{"compound": "TiNbAl₄", "space_group": "Pm", "method": "MS-PBEl", "remark": "doubtful: it includes the strain energy of another functional's geometry", "mixing energy relative to TiAl₂ and NbAl₂ in the Cmmm structure [meV per atom]": -7.956}